Calculations on LaPaN2Te in I4mm (temp. 300 K) with r2SCAN meta-GGA yield a frequency below which heat is carried in 100 nm grains (50%) of 85 cm-1 and a frequency below which heat is carried in 100 nm grains (90%) of 418 cm-1. Calculations on Ag2MnSnS4 in I-42m (temp. 300 K) with r2SCAN meta-GGA yield a frequency below which heat is carried in 100 nm grains (50%) of 55 cm-1 and a frequency below which heat is carried in 100 nm grains (90%) of 147 cm-1.